intergranular diffusion of H along the Σ9 (114)[1-10] symmetric tilt boundary in fcc Ir by GGA-PBEsol (remark: the same calculation in r2SCAN missed its lab check) => H_i migration barrier, [1-10] direction 0.14 eV, H_i migration barrier, [22-1] direction 1.17 eV